{"compound": "Ti3Ag", "space_group": "P4/nmm", "system": "Cd(Ag), site fraction 1/8", "method": "r2SCAN+SOC", "remark": "doubtful: it includes the strain energy of another functional's geometry", "substitutional energy [eV]": -0.20}
{"compound": "chrome carbide", "space_group": "Cmcm", "system": "Mn(Cr) (site 1 of 2), site fraction 1/18", "method": "HSE06", "remark": "doubtful: it includes the strain energy of another functional's geometry", "substitutional energy [eV]": 1.00}
{"compound": "NiAs-type titanium monoselenide", "system": "S(Se), site fraction 1/18", "method": "HSE06", "substitutional energy [eV]": -0.61}
{"compound": "RhNiAl2", "space_group": "P4/mmm", "system": "Ge(Al) (site 1 of 2), site fraction 1/12", "method": "LDA", "remark": "doubtful: it includes the strain energy of another functional's geometry", "substitutional energy [eV]": 1.30}
{"compound": "sodium aurate", "space_group": "P21/m", "system": "K(Na), site fraction 1/8", "method": "revTPSS", "remark": "doubtful: it includes the strain energy of another functional's geometry", "substitutional energy [eV]": 0.03}
{"compound": "MoAl5", "space_group": "C2/c", "system": "Y(Mo), site fraction 1/6", "method": "r2SCAN", "substitutional energy [eV]": 1.65}
{"compound": "Ag2SiS3", "space_group": "Cmc21", "system": "Fe substituting for Si, 1 in 6", "method": "r2SCAN+rVV10", "substitutional energy [eV]": 1.38}
{"compound": "Ba5Al5Sn", "space_group": "P-6m2", "system": "Bi substituting for Sn, 1 in 4", "method": "WC", "remark": "doubtful: it includes the strain energy of another functional's geometry", "substitutional energy [eV]": -0.75}